Computed values

* Na₂TlW₂Mo₂O₁₂ (space group #134), wavelength: 555, thickness: 200: PBEsol, for the best-conducting or the mean polarisation lowest plasmon energy for the most conductive or the average polarisation 1.89 eV
* ZnSc₈Ti₉N₁₈ (space group #166): r2SCAN, for the best-conducting or the mean polarisation lowest plasmon energy for the most conductive or the average polarisation 1.82 eV
* Ti₈Si (space group #139): r2SCAN, for the best-conducting or the mean polarisation (remark: above a zero of ε1 at 2.07 eV that is too damped to count) lowest plasmon energy for the most conductive or the average polarisation 17.51 eV
* Ti₂Nb₂W₃Si₄N₁₃ (space group #156): r2SCAN, for the best-conducting or the mean polarisation (remark: above a zero of ε1 at 2.01 eV that is too damped to count) lowest plasmon energy for the most conductive or the average polarisation 16.68 eV
* Ca₂ThN₂ (space group #166): r2SCAN+rVV10, for the best-conducting or the mean polarisation lowest plasmon energy for the most conductive or the average polarisation 1.88 eV
* Ho₃AsSeS (space group #44): r2SCAN+rVV10, for the best-conducting or the mean polarisation lowest plasmon energy for the most conductive or the average polarisation 2.07 eV
* Ba₂Ti₂Fe₂As₄O (space group #139): r2SCAN, for the best-conducting or the mean polarisation (remark: above a zero of ε1 at 0.69 eV that is too damped to count) lowest plasmon energy for the most conductive or the average polarisation 13.01 eV
* Cu₁₄ZnSi₄ (space group #122): r2SCAN, for the best-conducting or the mean polarisation lowest plasmon energy for the most conductive or the average polarisation 17.01 eV
* Na₂Au₂Zn (space group #139), wavelength: 633, thickness: 10: PBEsol, for the best-conducting or the mean polarisation lowest plasmon energy for the most conductive or the average polarisation 9.21 eV
* Cs₂Au (space group #60), wavelength: 1550, thickness: 10: r2SCAN, for the best-conducting or the mean polarisation (remark: above a zero of ε1 at 1.08 eV that is too damped to count) lowest plasmon energy for the most conductive or the average polarisation 2.14 eV
* K2AgAu2 (space group Cmce): r2SCAN+rVV10, for the best-conducting or the mean polarisation lowest plasmon energy for the most conductive or the average polarisation 6.48 eV
* Ga8Sn2O15 (space group C2/c), wavelength: 633, thickness: 10: r2SCAN, for the best-conducting or the mean polarisation lowest plasmon energy for the most conductive or the average polarisation 1.12 eV
* Ti₂TaN₃ (space group #194): r2SCAN, for the best-conducting or the mean polarisation (remark: above a zero of ε1 at 0.41 eV that is too damped to count) lowest plasmon energy for the most conductive or the average polarisation 15.95 eV
* ScZr3Ru4 (space group Im-3m), wavelength: 1550, thickness: 10: r2SCAN, for the best-conducting or the mean polarisation (remark: above a zero of ε1 at 0.97 eV that is too damped to count) lowest plasmon energy for the most conductive or the average polarisation 11.59 eV
* Li₄CuZnSi₂ (space group #115), wavelength: 633, thickness: 10: PBEsol, for the best-conducting or the mean polarisation lowest plasmon energy for the most conductive or the average polarisation 1.63 eV
* CaLu4Hf3N8 (space group R-3m): r2SCAN, for the best-conducting or the mean polarisation lowest plasmon energy for the most conductive or the average polarisation 1.88 eV